When La4RhAgAu2 (space group R-3m) is calculated with r2SCAN, the bare intraband plasma frequency ħω_p is 4.25 eV, the lowest bare plasma energy over all polarisations is 4.03 eV, the lowest-energy plasmon is 10.91 eV, the αs (opaque sample) is 43 %, the light transmittance τv of a 10 nm layer is 27 % and the hyperbolic spectral bandwidth Δ(ħω) is 0.00 eV.

When IrRuTe6 (space group P-1) is calculated with r2SCAN+rVV10, the bare intraband plasma frequency ħω_p is 2.73 eV, the lowest bare plasma energy over all polarisations is 2.33 eV, the lowest-energy plasmon is 18.97 eV, the αs (opaque sample) is 49 %, the light transmittance τv of a 10 nm layer is 20 % and the hyperbolic spectral bandwidth Δ(ħω) is 0.00 eV.

When NiAg2O3 (space group P-3m1) is calculated with r2SCAN+U, the bare intraband plasma frequency ħω_p is 3.94 eV, the lowest bare plasma energy over all polarisations is 3.85 eV, the lowest-energy plasmon is 2.50 eV, the width Δ(ħω) of the transparency band above the plasmon is 0.00 eV, the quasi-static Q_LSPR (−ε1/ε2) at 633 nm is 2.2 and the αs (opaque sample) is 37 %.

We ran r2SCAN on Rh2BaSi2 (space group Fddd) and found that its bare intraband plasma frequency ħω_p is 3.63 eV, its lowest bare plasma energy over all polarisations is 2.37 eV, its lowest-energy plasmon is 12.19 eV, its αs (opaque sample) is 48 %, its light transmittance τv of a 10 nm layer is 43 % and its hyperbolic spectral bandwidth Δ(ħω) is 0.00 eV.